Simulation summary

Task: estimate the LDA result for CdMgZn4O6 (No. 8) (remark: doubtful: it includes the strain energy of another functional's geometry).
Answer: ΔH_mix relative to CdZn5O6 (Cm) and CdMg5O6 (Cm) -0.559 meV/atom